Simulation summary

- mono-H-terminated Si(111), one H per top-layer Si, etch step (*Si)3SiH + Br2(g) → (*Si)2SiHBr + *SiBr (Br2 breaking the Si-Si back bond), 1.15 nm² cell: transition-state theory on RPBE//r²SCAN+rVV10 (remark: r2SCAN+rVV10 missed its lab check on barriers; a lower path may exist) log10 of the rate per vacant site in s⁻¹ for barrier crossing from the gas phase, 1 Torr and 25 °C -18.9, log10 of the rate per vacant site in s⁻¹ for barrier crossing from the gas phase, 1 Torr and 250 °C -9.9, log10 of the rate per vacant site in s⁻¹ for barrier crossing from the gas phase, 1 Torr and 600 °C -4.9
- α-cristobalite SiO2 cut along the (101) plane and hydroxylated to 4.9 Q³ Si–OH groups per nm², etch step (*O)2Si(OH)2 + H2O(g) → (*O)Si(OH)3 + *OH (H2O breaking the Si-O back bond, with a neighbouring group of the surface as the proton's relay; once the site has reacted with 1 H2O), 1.63 nm² cell: transition-state theory on HSE06-D3(BJ)//r²SCAN+rVV10 (remark: r2SCAN+rVV10 missed its lab check on barriers; a higher saddle may lie on the way) base-10 logarithm of the reaction rate in s⁻¹ per unoccupied site, starting from the gaseous reactant at 1 Torr and 25 °C -21.5, base-10 logarithm of the reaction rate in s⁻¹ per unoccupied site, starting from the gaseous reactant at 1 Torr and 250 °C -11.9, base-10 logarithm of the reaction rate in s⁻¹ per unoccupied site, starting from the gaseous reactant at 1 Torr and 600 °C -6.7, log₁₀ of the surface reaction rate constant k (s⁻¹) from the adsorbed state at 25 °C -21.1, log₁₀ of the surface reaction rate constant k (s⁻¹) from the adsorbed state at 250 °C -7.2, log₁₀ of the surface reaction rate constant k (s⁻¹) from the adsorbed state at 600 °C 0.1
- H-covered Si(001)-2×1, reaction SiH3(g) + H* → SiH4(g) (abstraction by a radical) at a surface Ge atom next to Ge, 2.36 nm² cell: transition-state theory on r²SCAN+rVV10 (remark: this method missed its lab check on barriers) log₁₀ of the rate of crossing the barrier from the gas, per free site, in s⁻¹, at p = 1 Torr and T = 400 °C 3.6, log₁₀ of the rate of crossing the barrier from the gas, per free site, in s⁻¹, at p = 1 Torr and T = 600 °C 3.7, log₁₀ of the rate of crossing the barrier from the gas, per free site, in s⁻¹, at p = 1 Torr and T = 800 °C 3.8, log₁₀ of the rate of crossing the barrier from the gas, per free site, in s⁻¹, at p = 1 Torr and T = 1000 °C 3.9
- clean Si(001)-(2×1) surface with a nearby Sn atom in the nearest equivalent top site without a bond to the reaction site, reaction SiH2Cl2(g) → SiHCl2* + H* (dissociative adsorption) at the two atoms of one dimer (bare Si and bare Si), 2.36 nm² cell: transition-state theory on rev-vdW-DF2//r²SCAN+rVV10 (remark: r2SCAN+rVV10 missed its lab check on barriers) log₁₀ of the rate of crossing the barrier from the gas, per free site, in s⁻¹, at p = 1 Torr and T = 400 °C 1.8, log₁₀ of the rate of crossing the barrier from the gas, per free site, in s⁻¹, at p = 1 Torr and T = 600 °C 1.8, log₁₀ of the rate of crossing the barrier from the gas, per free site, in s⁻¹, at p = 1 Torr and T = 800 °C 1.7, log₁₀ of the rate of crossing the barrier from the gas, per free site, in s⁻¹, at p = 1 Torr and T = 1000 °C 1.8, log10 k (s⁻¹) for barrier crossing from the adsorbed state, 400 °C 9.3, log10 k (s⁻¹) for barrier crossing from the adsorbed state, 600 °C 9.9
- otherwise Cl-covered Ge(001)-2×1, reaction SiH2Cl2(g) → SiH2Cl* + Cl* (dissociative adsorption) at the two atoms of one dimer (bare Ge and bare Ge), 2.56 nm² cell: transition-state theory on HSE06-D3(BJ)//r²SCAN+rVV10 (remark: r2SCAN+rVV10 missed its lab check on barriers) log₁₀ of the rate of crossing the barrier from the gas, per free site, in s⁻¹, at p = 1 Torr and T = 300 °C 2.1, log₁₀ of the rate of crossing the barrier from the gas, per free site, in s⁻¹, at p = 1 Torr and T = 400 °C 1.9, log₁₀ of the rate of crossing the barrier from the gas, per free site, in s⁻¹, at p = 1 Torr and T = 500 °C 1.8, log10 k (s⁻¹) for barrier crossing from the adsorbed state, 300 °C 6.5, log10 k (s⁻¹) for barrier crossing from the adsorbed state, 400 °C 7.4, log10 k (s⁻¹) for barrier crossing from the adsorbed state, 500 °C 8.0
- Pt(111), with a quarter layer of O in fcc hollows (2×2), etch step HF(g) → F (on 1 Pt) + H (on 1 O) (HF splitting its H-F bond, starting over Pt and O), 1.07 nm² cell: transition-state theory on rev-vdW-DF2//r²SCAN+rVV10 (remark: not checked against measurements; its electronic state is in doubt) log10 of the rate per vacant site in s⁻¹ for barrier crossing from the gas phase, 1 Torr and 25 °C 1.4, log10 of the rate per vacant site in s⁻¹ for barrier crossing from the gas phase, 1 Torr and 250 °C 2.0, log10 of the rate per vacant site in s⁻¹ for barrier crossing from the gas phase, 1 Torr and 600 °C 2.4, log10 k (k in s⁻¹) at 25 °C, starting from the adsorbed state 7.4, log10 k (k in s⁻¹) at 250 °C, starting from the adsorbed state 9.3
- β-Si3N4(0001) slab capped with 6.0 NH2/nm² and 6.0 NH/nm², etch step (*N)2(*NH)Si(OH) + H2O(g) → (*N)2Si(OH)2···*NH2 (H2O adding across the Si-N back bond (to *NH), with a neighbouring group of the surface as the proton's relay), 1.50 nm² cell: transition-state theory on rev-vdW-DF2//r²SCAN+rVV10 (remark: r2SCAN+rVV10 missed its lab check on barriers) base-10 logarithm of the reaction rate in s⁻¹ per unoccupied site, starting from the gaseous reactant at 1 Torr and 25 °C -23.5, base-10 logarithm of the reaction rate in s⁻¹ per unoccupied site, starting from the gaseous reactant at 1 Torr and 250 °C -12.9, base-10 logarithm of the reaction rate in s⁻¹ per unoccupied site, starting from the gaseous reactant at 1 Torr and 600 °C -7.3, log₁₀ of the surface reaction rate constant k (s⁻¹) from the adsorbed state at 25 °C -21.5, log₁₀ of the surface reaction rate constant k (s⁻¹) from the adsorbed state at 250 °C -7.7, log₁₀ of the surface reaction rate constant k (s⁻¹) from the adsorbed state at 600 °C -0.4
- hydroxylated α-Al2O3(0001) surface (15.3 bridging OH nm⁻²), reaction O-MoCl4* + H2O → O-MoCl3(OH)* + HCl (co-reactant's ligand exchange; following O-H* + MoCl5 → O-MoCl4* + HCl; the grafted Mo is bonded to one O of the surface), 1.37 nm² cell: transition-state theory on ωB97M-V//r²SCAN+rVV10 (remark: r2SCAN+rVV10 missed its lab check on barriers; the products lie above the transition state) log₁₀ of the rate of crossing the barrier from the gas, per free site, in s⁻¹, at p = 1 Torr and T = 100 °C -1.1, log₁₀ of the rate of crossing the barrier from the gas, per free site, in s⁻¹, at p = 1 Torr and T = 200 °C -0.5, log₁₀ of the rate of crossing the barrier from the gas, per free site, in s⁻¹, at p = 1 Torr and T = 300 °C -0.1, log₁₀ of the rate of crossing the barrier from the gas, per free site, in s⁻¹, at p = 1 Torr and T = 400 °C 0.3, log10 k (s⁻¹) for barrier crossing from the adsorbed state, 100 °C 0.5, log10 k (s⁻¹) for barrier crossing from the adsorbed state, 200 °C 3.0
- clean GaAs (110) facet, reaction SiH4(g) → SiH3* + H* (dissociative adsorption; SiH3 goes to the As atom and H to the Ga atom) at two top atoms that surface each other across a trough (bare Ga and bare As), 1.35 nm² cell: transition-state theory on RPBE//r²SCAN+rVV10 (remark: r2SCAN+rVV10 missed its lab check on barriers) log₁₀ of the rate of crossing the barrier from the gas, per free site, in s⁻¹, at p = 1 Torr and T = 400 °C -6.0, log₁₀ of the rate of crossing the barrier from the gas, per free site, in s⁻¹, at p = 1 Torr and T = 550 °C -4.5, log₁₀ of the rate of crossing the barrier from the gas, per free site, in s⁻¹, at p = 1 Torr and T = 700 °C -3.5
- (010)-oriented β-Ga2O3 with a hydroxylated surface, 5.8 terminal and 5.8 bridge-bonded OH per nm², reaction (O)2GaEt* + H2O → (O)2Ga(OH)* + C2H6 (co-reactant's ligand exchange; following O-H* + GaEt3 → O-GaEt2* + C2H6 and then O-H* + O-GaEt2* → (O)2GaEt* + C2H6; the grafted Ga is bonded to two O and two OH of the surface), 1.37 nm² cell: transition-state theory on ωB97M-V//r²SCAN+rVV10 (remark: r2SCAN+rVV10 missed its lab check on barriers; a higher saddle may lie on the way; the barrier may be largely the molecule's release from another site) log₁₀ of the rate of crossing the barrier from the gas, per free site, in s⁻¹, at p = 1 Torr and T = 200 °C -2.3, log₁₀ of the rate of crossing the barrier from the gas, per free site, in s⁻¹, at p = 1 Torr and T = 300 °C -1.7, log₁₀ of the rate of crossing the barrier from the gas, per free site, in s⁻¹, at p = 1 Torr and T = 400 °C -1.2, log10 k (s⁻¹) for barrier crossing from the adsorbed state, 100 °C -6.0, log10 k (s⁻¹) for barrier crossing from the adsorbed state, 200 °C -2.1, log10 k (s⁻¹) for barrier crossing from the adsorbed state, 300 °C 0.5
- Si0.75Ge0.25(001)-(2×1) with H background coverage around the reaction site, fully strained to Si (−1.0%), reaction SiH2Cl2(g) → SiH2Cl* + Cl* (dissociative adsorption; SiH2Cl goes to the Ge atom and Cl to the Si atom) at the two atoms of one dimer (bare Si and bare Ge), 2.36 nm² cell: transition-state theory on r²SCAN+rVV10 (remark: this method missed its lab check on barriers; a barrierless path may exist; one random arrangement of the alloy) log₁₀ of the rate of crossing the barrier from the gas, per free site, in s⁻¹, at p = 1 Torr and T = 400 °C 2.5, log₁₀ of the rate of crossing the barrier from the gas, per free site, in s⁻¹, at p = 1 Torr and T = 600 °C 2.3, log₁₀ of the rate of crossing the barrier from the gas, per free site, in s⁻¹, at p = 1 Torr and T = 800 °C 2.1, log₁₀ of the rate of crossing the barrier from the gas, per free site, in s⁻¹, at p = 1 Torr and T = 1000 °C 2.1, log10 k (s⁻¹) for barrier crossing from the adsorbed state, 400 °C 10.8, log10 k (s⁻¹) for barrier crossing from the adsorbed state, 600 °C 11.0
- 4H-SiC(0001) with bilayer-height steps and H termination away from the reaction site, reaction SiH2Cl2(g) → SiHCl2* + H* (dissociative adsorption) at two neighbouring atoms of a step's edge (bare C and bare C), 2.62 nm² cell: transition-state theory on r²SCAN+rVV10 (remark: this method missed its lab check on barriers; a spin crossing wasn't calculated) log₁₀ of the rate of crossing the barrier from the gas, per free site, in s⁻¹, at p = 1 Torr and T = 1100 °C 2.7, log₁₀ of the rate of crossing the barrier from the gas, per free site, in s⁻¹, at p = 1 Torr and T = 1350 °C 2.8, log₁₀ of the rate of crossing the barrier from the gas, per free site, in s⁻¹, at p = 1 Torr and T = 1600 °C 2.9